Calculated properties

| Compound | System | Functional | Remark | Quadrupole coupling C_Q of ¹⁷O [MHz] |
|---|---|---|---|---|
| amorphous InGaZnO4 | O atom (bonded to 1 In, 2 Ga and 1 Zn; 3.28 Å from the defect) at interstitial H (charge -1; as a hydroxyl; nearest metals Zn at 2.5 Å, Zn at 2.6 Å, In at 2.6 Å, In at 2.8 Å and Ga at 2.9 Å) | HSE06 on r²SCAN geometries | such values missed their lab check; a learned potential made the glass; metals trap two of the electrons, and in HSE06 such forms are almost never as stable as charge +1; includes a lasting rearrangement of the glass | -2.33 |